r²SCAN run on MgNaO7P2Rb (Cmc2_1, no. 36) finished: mean Bader charge on rubidium atoms = 0.91 e, mean Bader charge on sodium atoms = 0.90 e, mean Bader charge on magnesium atoms = 1.78 e, mean Bader charge on phosphorus atoms = 3.87 e, mean Bader charge on oxygen atoms = -1.62 e
r²SCAN run on Au2Mg3Y3Zn (P-62m, no. 189) finished: bare Drude plasma energy = 3.72 eV, minimum unscreened plasma energy over polarizations = 2.77 eV, lowest plasmon frequency = 12.29 eV, plasmonic FOM (−Re ε/Im ε) at 633 nm = 0.57, αs (opaque sample) = 34 %, visible light transmission (VLT) through a 10 nm film = 28 %
r²SCAN+rVV10 run on TlCuPu2Se4 (Cmcm) finished: c-axis hole effective mass = 1.4 m_e, hole effective mass along [100] = 1.5 m_e
r²SCAN+rVV10 run on C9H24CoNP2S (P-1, no. 2) finished: energy above the convex hull = 123 meV per atom, cohesive energy Ec = 3.99 eV per atom, crystallographic density Dx = 1.45 g/cm^3
r²SCAN+rVV10 shifted to the HSE06 gap run on C11H20N2O (P2_1, no. 4) finished: long-wavelength refractive index = 1.63, high-frequency dielectric constant ε∞ = 2.64, n at 589 nm = 1.64, optical birefringence (λ → ∞) = 0.057, Δn at 589 nm = 0.061, constringence = 58
r²SCAN run on Ag2Au4Ga (Cmmm, no. 65) finished: Bader volume averaged over Ag sites = 17.7 Å3, Bader volume averaged over Au sites = 20.1 Å3, Bader volume averaged over Ga sites = 12.2 Å3
r²SCAN run on BiCm3O7 (Cmcm) finished: electron occupation of the 6s subshell per bismuth atom = 1.0, DOS-weighted average of E − E_VBM over occupied Bi 6s states = -9.85 eV, electron occupation of the 6p subshell per bismuth atom = 1.1, DOS-weighted average of E − E_VBM over occupied Bi 6p states = -5.23 eV, occupation number n_6d per Cm atom = 1.1, occupied Cm 6d band center relative to the VBM = -3.37 eV
r²SCAN+U run on Na2O8P2V (P2_1/c, no. 14) finished: formation energy from the elements = -2.5 eV per atom
r²SCAN run on CrNb14Ti (Cmmm, no. 65) finished: mean Bader charge on titanium atoms = 0.88 e, mean Bader charge on niobium atoms = -0.04 e, mean Bader charge on chromium atoms = -0.33 e
HSE06 run on FeHf2PdSb2 (I-42d, no. 122) finished: calculated electronic band gap = 1.2 eV
r²SCAN run on Pt2RhV (P4/mmm, no. 123) finished: unscreened plasma frequency = 5.18 eV, r.m.s. Fermi speed = 3.89 ×10⁵ m/s, product of resistivity and mean free path = 7.87 ×10⁻¹⁶ Ω m², plasma frequency along the direction where it is lowest = 4.94 eV, ħω_p (max) = 5.30 eV, ρλ product along the best axis = 7.62 ×10⁻¹⁶ Ω m²
r²SCAN run on NiRh2Zn3 (P-3m1) finished: calculated electronic band gap = 0.0 eV
r²SCAN+U run on Br2Cl4PuTl2 (C2/m, no. 12) finished: electron occupation of the 6s subshell per thallium atom = 2.0, DOS-weighted average of E − E_VBM over occupied Tl 6s states = -2.96 eV, electron occupation of the 6p subshell per thallium atom = 0.6, electron occupation of the 6d subshell per plutonium atom = 2.3, electron occupation of the 5f subshell per plutonium atom = 4.9, DOS-weighted average of E − E_VBM over occupied Pu 5f states = -1.64 eV
r²SCAN run on Al4MgRh5 (P4/mmm, no. 123) finished: mean Bader charge on magnesium atoms = 1.59 e, mean Bader charge on rhodium atoms = -1.98 e, mean Bader charge on aluminum atoms = 2.08 e
r²SCAN+U run on Fe4MgNiO8 (C2/m, no. 12) finished: m(Ni) = 1.64 Bohr magnetons
r²SCAN run on Au5MnY3 (R-3, no. 148) finished: second-order elastic constant C11 = 140 GPa, second-order elastic constant C12 = 79.1 GPa, second-order elastic constant C13 = 77.9 GPa, second-order elastic constant C33 = 145 GPa, second-order elastic constant C44 = 25.1 GPa, second-order elastic constant C14 = -1.6 GPa